Calculated properties

With ωB97M-V//r²SCAN+rVV10, we obtain for SiCl$_{4}$/m-ZrO$_{2}$($\bar{1}$11) (clean surface) (coverage 0.75 per nm², reacted: split into SiCl3 (on O and Zr) and Cl (on Zr), 1 Si-Cl bond opened) (remark: not checked against measurements; other products may be lower) a reaction energy for chemisorption from the gas, with reaction at the surface (negative = exothermic) of -3.13 eV.
With vdW-DF2, we obtain for thiophene adsorbed on bare Mo(110) (coverage 0.89 per nm², reacted: its S on 2 Mo, 1 of its C on 3 Mo, 3 of its C on 1 Mo, 1 of its H on 1 Mo, rearranged, and in the adsorbate 1 S-C bond opened) (remark: the same calculation in r2SCAN+rVV10 missed its lab check; other products may be lower) a reaction energy for chemisorption from the gas, with reaction at the surface (negative = exothermic) of -2.66 eV.
Calculations on MoF$_{6}$ on clean W(110) (coverage 0.88 per nm², reacted: split into MoF4 (on W) and 2 × F (on W), 2 Mo-F bonds opened) with r²SCAN+rVV10 (remark: this method missed its lab check; other products may be lower) yield a reaction energy for chemisorption from the gas, with reaction at the surface (negative = exothermic) of -5.91 eV.
Calculations on benzaldehyde adsorbed on amorphous SiO2 with 4.1 OH per nm² (coverage 0.69 per nm², reacted: its O on 1 Si, 1 of its C on 1 O, inserted into a surface bond, and in the surface 1 Si-O bond opened) with rev-vdW-DF2//r²SCAN+rVV10 (remark: the same calculation in r2SCAN+rVV10 missed its lab check; one small patch, and a learned potential made the glass; the surface is metastable, as it has a lower form; other products may be lower) yield a reaction energy for chemisorption from the gas, with reaction at the surface (negative = exothermic) of -1.23 eV.